First-principles data

- Ba$_3$SrTa$_2$O$_9$ [No. 176], gap: HSE06, wavelength: 589, thickness: 500: r²SCAN+rVV10 with independent particles and HSE06's gap, where absorption reaches 1 per μm (remark: by direct transitions alone, 0.14 eV above the indirect gap) photon energy at α = 1 × 10⁴ cm⁻¹ 5.84 eV
- GaAlSb$_2$ [No. 160]: r²SCAN+rVV10 with independent particles and r²SCAN+rVV10's gap, where absorption reaches 1 per μm photon energy at α = 1 × 10⁴ cm⁻¹ 0.87 eV
- KZnSiP$_2$ [No. 12], gap: own, wavelength: 589, thickness: 500: r²SCAN with independent particles and r²SCAN's gap, where absorption reaches 1 per μm photon energy at α = 1 × 10⁴ cm⁻¹ 1.78 eV
- YScCl3 [C2/m], gap: HSE06, wavelength: 1550, thickness: 500: r²SCAN+rVV10 with independent particles and HSE06's gap, where absorption reaches 1 per μm (remark: by direct transitions alone, 0.02 eV above the indirect gap) photon energy at α = 1 × 10⁴ cm⁻¹ 1.27 eV